The neutral Cu vacancy in Ti2CuAl in P4/mmm (pure-element reservoirs, 32-atom supercell) was studied in DFT (PBEsol), where its defect formation enthalpy ΔH_f equals 2.19 eV.
Within WC, a neutral Mo vacancy in TaWMoN3 in Pmn21 (24-atom cell, from the pure elements) (remark: doubtful: it includes the strain energy of another functional's geometry) is found to have a defect formation enthalpy ΔH_f of -0.55 eV.
Within DFT (PBE), a neutral C vacancy in Ge5C in P-62m (36-atom cell, C-rich) is found to have a defect formation enthalpy ΔH_f of 0.38 eV.
The neutral Nb vacancy in C15 NbCr2 (24-atom host supercell, Cr-rich regime) was studied in DFT (PBEsol), where its defect formation enthalpy ΔH_f equals 4.22 eV.
Within DFT (LDA), the neutral C vacancy (site 1 of 2) in Si5C4Ge in Cm (pure-element reservoirs, 30-atom supercell) (remark: doubtful: it includes the strain energy of another functional's geometry) is found to have a defect formation enthalpy ΔH_f of 2.31 eV.
A neutral S self-interstitial in CdZnS2 in P63mc (pure-element reservoirs, 32-atom supercell) was studied in PET-MAD-S 1.6 (machine-learned potential), where its defect formation enthalpy ΔH_f equals 1.49 eV.
The neutral O vacancy (site 2 of 3) in β-Y2Si2O7 in C2/m (pure-element reservoirs, 33-atom supercell) was studied in r²SCAN+D3(BJ)-ATM, where its defect formation enthalpy ΔH_f equals 6.17 eV.
Within DFT (r2SCAN), the neutral O vacancy (site 2 of 4) in Hf4Ti2SiGeO16 in P-4m2 (pure-element reservoirs, 24-atom supercell) is found to have a defect formation enthalpy ΔH_f of 6.50 eV.
A neutral Mn antisite on the Si site in CaMnSi in P4/nmm (pure-element reservoirs, 24-atom supercell) was studied in DFT (PBEsol) (remark: doubtful), where its defect formation enthalpy ΔH_f equals 2.32 eV.
A neutral Ge antisite on the Si site in Ge3Si in P-4m2 (32-atom host supercell, Ge-rich regime) was studied in MACE-MPA-0 (machine-learned potential), where its defect formation enthalpy ΔH_f equals 0.01 eV.
Within DFT (PBE), the neutral W vacancy in K2WO4 in C2/m (pure-element reservoirs, 28-atom supercell) (remark: doubtful: it includes the strain energy of another functional's geometry) is found to have a defect formation enthalpy ΔH_f of 16.10 eV.
Within DFT (PBE), a neutral Al self-interstitial in hexagonal close-packed Al (pure-element reservoirs, 48-atom supercell) (remark: doubtful: it includes the strain energy of another functional's geometry) is found to have a defect formation enthalpy ΔH_f of 2.68 eV.
Within DFT (LDA), the neutral In vacancy (site 3 of 3) in In5GaP6 in P-4m2 (pure-element reservoirs, 24-atom supercell) is found to have a defect formation enthalpy ΔH_f of 4.29 eV.
Within PBEsol+D3, the neutral Al vacancy (site 1 of 2) in InGa3Al2P6 in R3 (pure-element reservoirs, 24-atom supercell) (remark: doubtful: it includes the strain energy of another functional's geometry) is found to have a defect formation enthalpy ΔH_f of 4.78 eV.
A neutral H interstitial in C16 Zr2Ni in I4/mcm (24-atom cell, Ni-rich) was studied in PET-OMat-S (machine-learned potential), where its defect formation enthalpy ΔH_f equals -0.47 eV.
A neutral H interstitial in Si3As4 in P-43m (28-atom cell, Si-rich) was studied in PBE+D3(BJ) (remark: doubtful: it includes the strain energy of another functional's geometry), where its defect formation enthalpy ΔH_f equals 1.30 eV.